strontium zirconium selenide (SrZrSe3) (Pnma) by HSE -> computed minimum direct band gap 0.813 eV
Sc6As2PSb3 (C2/m) by r2SCAN+SOC -> formation energy per atom -1.37 eV atom⁻¹
B6C (R-3m), As substituting for C, 1 in 8 by r²SCAN -> average DOS within approximately ±0.4 eV of the Fermi level 0.145 states/eV per atom
α-MoB2 (P6/mmm), zirconium dopant on a molybdenum site, doped with 25% zirconium by LDA (VWN) -> average DOS within approximately ±0.4 eV of the Fermi level 0.406 states/eV per atom
zinc manganese oxide (ZnMn3O7) (R-3), lithium dopant on a zinc site, 1 out of 4 by GGA-PBEsol (remark: not the ground state) -> computed largest spacing between adjacent energy levels near the Fermi level 0.812 eV, computed energy of the lowest unoccupied state relative to the highest occupied state 0.000 eV
strontium copper oxide (SrCu2O3) (Cmmm), antimony dopant on a copper site, 1 out of 12 by HSEsol -> average DOS within approximately ±0.4 eV of the Fermi level 0.222 states/eV per atom
yttrium gallium aluminum nitride (YGa3Al2N6) (P2) by HSE -> photon energy at which the absorption coefficient reaches 10 μm⁻¹ 4.700 eV, optical reflectivity at a wavelength of 589 nm 15.36 %, n at 589 nm 2.289, optical constant k at λ = 589 nm 0.000, n at 193 nm 3.039, optical constant k at λ = 193 nm 0.872
platinum silver fluoride (PtAgF6) (R-3), neutral platinum-on-silver antisite, 32-atom supercell, referenced to the pure elements by DFT-LDA -> defect formation enthalpy ΔHf 1.17 eV